1. Ag2CuPS4 (space group Pmn21): DD-r²SCANH with spin-orbit coupling DD-r2SCANH minimum direct gap minus fundamental gap 0.00 eV
2. LiTlO2 (space group I41/amd): DD-r²SCANH with spin-orbit coupling DD-r2SCANH minimum direct gap minus fundamental gap 1.29 eV
3. RbAl(SeO4)2 (space group P-1): DD-r²SCANH with spin-orbit coupling DD-r2SCANH minimum direct gap minus fundamental gap 0.34 eV
4. ThGe2O6 (space group C2/m): DD-r²SCANH with spin-orbit coupling DD-r2SCANH minimum direct gap minus fundamental gap 0.05 eV
5. GaHfTaO6 (space group P312): DD-r²SCANH with spin-orbit coupling DD-r2SCANH minimum direct gap minus fundamental gap 0.28 eV
6. CdAl2SeS3 (space group P1): DD-r²SCANH with spin-orbit coupling DD-r2SCANH minimum direct gap minus fundamental gap 0.07 eV
7. Cs2CuScBr6 (space group Fm-3m): DD-r²SCANH with spin-orbit coupling DD-r2SCANH minimum direct gap minus fundamental gap 0.10 eV
8. Te6BrCl2 (space group Cm): DD-r²SCANH with spin-orbit coupling DD-r2SCANH minimum direct gap minus fundamental gap 0.05 eV